A sheet of NbWMo2S5Se3 (+2% biaxial strain in its plane) was studied in DFT-PBE (remark: doubtful), where its work function φ equals 5.64 eV. A free-standing 2D crystal of GeSe2 was studied in DFT-PBE, where its work function φ equals 5.67 eV.